Calculations on K4AgCl5 (I4) with PET-MAD-S 1.6 (machine-learned potential) yield a lowest q = 0 optical phonon frequency ν_opt (minus sign if imaginary) of 51.87 1/cm. With PET-OMat-S (machine-learned potential), we obtain for Zr2Co3Si4 (Cmce) a lowest q = 0 optical phonon frequency ν_opt (minus sign if imaginary) of 80.20 1/cm.